Simulation summary

[DFT-r2SCAN] cubic Gd4PdGa12 in No. 229, Sn_Ga center (9-fold site), 1 in 24: density of states within about 0.4 eV of the Fermi level = 0.283 states/eV per atom, largest spin moment on one atom = 6.806 μB
[DFT-PBEsol] AlB2-type MgB2 in P6/mmm, Br substituting for B, 1 in 48: density of states within about 0.4 eV of the Fermi level = 0.203 states/eV per atom
[DFT (LDA)] orthorhombic Nb2WVS8 in No. 25, neutral vanadium-on-Nb antisite defect (site 1 of 2), 24-atom cell: density of states within about 0.4 eV of the Fermi level = 0.641 states/eV per atom, net spin moment of the cell = 0.032 μB, largest spin moment on one atom = 0.022 μB
[DFT-HSE06] orthorhombic La6InAu11Ag3Ga9 in No. 21: density of states within about 0.4 eV of the Fermi level = 0.441 states/eV per atom
[DFT-r2SCAN] tetragonal Ba7Bi3O2 in No. 139, Sb_Bi center (9-fold site), 1 in 6: density of states within about 0.4 eV of the Fermi level = 0.456 states/eV per atom
[optPBE-vdW] tetragonal MoCoGa in No. 107, neutral Mo_Ga center, 27-atom cell: density of states within about 0.4 eV of the Fermi level = 0.744 states/eV per atom, spin polarisation near the Fermi level = 6.14 %, largest spin moment on one atom = 0.450 μB
[DFT-HSE06] Ba6IrPtAu2 in R3, neutral Au vacancy (site 1 of 2), 30-atom cell: density of states within about 0.4 eV of the Fermi level = 0.559 states/eV per atom
[r2SCAN+rVV10] LaYPdCu in F-43m, Li substituting for Cu, 1 in 8: density of states within about 0.4 eV of the Fermi level = 0.692 states/eV per atom
[GAM] WMoAl10 in P312: density of states within about 0.4 eV of the Fermi level = 0.194 states/eV per atom
[HSE03] Ti2NiAs in P-1, Pb substituting for As, 1 in 8: density of states within about 0.4 eV of the Fermi level = 0.634 states/eV per atom
[r2SCAN+SOC] orthorhombic PdAu2Ag5 in No. 55, neutral Pd_Au center, 32-atom cell: density of states within about 0.4 eV of the Fermi level = 0.274 states/eV per atom
[DFT-PBEsol] Zr2TaRh in P4/mmm: density of states within about 0.4 eV of the Fermi level = 0.907 states/eV per atom